{"compound": "amorphous ternary oxide containing indium and gallium in a mole ratio of 1 to 2", "system": "In atom (with a share of the trapped electrons; neighbours O at 2.09, 2.12, 2.25 and 2.30 Å; nearest metal In at 2.82 Å; 2.74 Å from the defect) at interstitial H (charge -1; as a hydroxyl; nearest metals Ga at 2.5 Å, Ga at 2.6 Å, In at 2.7 Å, In at 3.2 Å and Ga at 3.2 Å)", "method": "r2SCAN", "remark": "a learned potential made the glass; metals trap two of the electrons, and in HSE06 such forms are almost never as stable as charge +1", "gain of s electrons in the atom's sphere (relative to the same atom without the defect)": 0.09}